Calculated properties

amorphous Al<sub>2</sub>O<sub>3</sub> with 7.2 OH per 100 Å² of surface, MoO2Cl2 adsorbed on a full inhibitor layer of dichlorodimethylsilane (bound by SiMe2Cl2 + H* → SiC2H6Cl* + HCl; 3.6 per nm²), 1.11 nm² periodic slab model by optB88-vdW//r2SCAN+rVV10 (remark: not checked against measurements; one patch of a glass that a learned potential made; the slab has a lower form) → molecular adsorption energy (negative if bound) -0.54 eV
β-ZrF4(-111), reaction Zr(CH3)* + 3 F* → Zr vacancy + ZrF3(CH3)(g) at a top Zr atom (originally bonded to 6 F), 1.80 nm² cell by HSE06-D3(BJ)//r2SCAN+rVV10 (remark: not checked against measurements) → desorption energy of the etch product 2.30 eV
tetragonal LaPd<sub>2</sub>Si<sub>2</sub> (No. 139) by r2SCAN + Boltzmann transport (remark: this method missed its lab check) → phonon-limited resistivity at 673 K (along a) 59.2 μΩ cm, phonon-limited resistivity at 673 K (along c) 25.9 μΩ cm, phonon-limited resistivity at 673 K (averaged over directions) 41.5 μΩ cm
the gas-phase dissociative electron attachment e⁻ + SiMe2(SiMe3) → SiMe2⁻ + SiMe3 by r2SCAN-D4//ωB97X-D3(BJ) (remark: not checked against measurements) → thermochemical threshold energy at 0 K 1.85 eV
the reaction N2* → 2 N* on Ir(111) precovered with 7.8 NH per nm², 1.03 nm² cell by harmonic transition-state theory on r2SCAN+rVV10//rev-vdW-DF2 (remark: the same calculation in rev-vdW-DF2 missed its lab check on clean surfaces' barriers; the layer rearranges into a higher form than its reference, and a lower one may exist) → log10 of the forward rate constant in s⁻¹ (200 °C) -26.2, log10 of the forward rate constant in s⁻¹ (300 °C) -19.5, log10 of the forward rate constant in s⁻¹ (400 °C) -14.8, log10 of the backward rate constant in s⁻¹ (300 °C, per site at unit coverages) -4.5, log10 of the reaction probability per collision from the gas (300 °C, if the layer doesn't block it) -30.4
free pair of neutral magnesium and thallium atoms, classical trajectories on the repulsive branch of the lowest potential curve found, at the stated c.m. energy by scalar-relativistic ωB97M-V (remark: not checked against measurements) → momentum-transfer cross section (at 100 eV) 4.08 Å², momentum-transfer cross section (at 300 eV) 2.48 Å², momentum-transfer cross section (at 1000 eV) 1.26 Å², momentum-transfer cross section (at 3000 eV) 0.630 Å²
H-occupied O vacancy in amorphous Ga-Zn oxide with Ga:Zn = 1:1, per-site values, averaged by DFT-r2SCAN (remark: a learned potential made the glass; not checked against measurements; leaves out levels buried in the valence band, so may be too shallow; some of its traps are shallow in r2SCAN, and may ionise in a larger cell) → filled Kohn-Sham defect level relative to the conduction band minimum (charge -1) -0.84 eV
OSG network (SiCOH) of composition Si<sub>27</sub>C<sub>18</sub>O<sub>45</sub>H<sub>54</sub> with 1.5 silicon atoms per CH3 group, reaction Si-O + H2S → Si-SH + H-O of one molecule with one Si-O bond, before reaction, with the molecule sitting by one 1.62 Å bond taken as typical, where the attacked silicon bonds to 3 O and 1 C and the departing oxygen bridges 2 Si at 150° by r2SCAN+rVV10 (remark: the glass is a bond-switching model) → distance from the attacked Si to the leaving O 1.62 Å, distance from the attacked Si to the molecule's S 5.52 Å, distance from the molecule's S to the transferred H 1.34 Å, distance from the leaving O to the transferred H 3.52 Å